Calculated properties

* HNMe2 adsorbed on Pt(111), with a quarter layer of O in fcc hollows (2×2), coverage 0.94 per nm², intact: vdW-DF2 shortest bond length between an N atom of the adsorbate and an Pt atom of the surface 2.33 Å